Calculated properties

formula; symmetry; method; remark; ρ [g cm⁻³]
Ba8Sc; I4/mmm; r2SCAN; -; 3.54
Rh3 Sc2 Sn1; P-3m1; r2SCAN; -; 8.70
As1 S1 Sc1; P4/nmm; r2SCAN; -; 4.62
As1 Au1 O6 Te1; P-31c; r2SCAN; -; 6.99
lanthanum tantalate (LaTaO4); Pbca; r2SCAN; -; 7.67
Cr4 F24 Nb1 Zr3; Pm; r2SCAN+U; -; 3.13
Cu1 Ir1 La4; P21/m; r2SCAN; -; 7.55
Ag1 O6 Sc1 Se2; Pnma; r2SCAN; -; 4.71
Au1 Mn3 Ti4; P4/mmm; r2SCAN; -; 7.94
Ga3 Ge1 Sr2 Zn4; P-4m2; r2SCAN; -; 5.90
BaYAuTe2Se; Cmcm; r2SCAN+rVV10; -; 7.08
Ca1 N2 Ti1; P4/nmm; r2SCAN; elastically unstable; 3.58
Ba2 Mo1 O6 Y1; P-1; r2SCAN+U; -; 6.20
C24H10N2Na2O18Zn4; C2/m; r2SCAN+rVV10; -; 2.37
Bi2 La1 Pd1; P4/nmm; r2SCAN+rVV10; -; 10.2
InVF2; R-3m; r2SCAN+U+rVV10; -; 4.59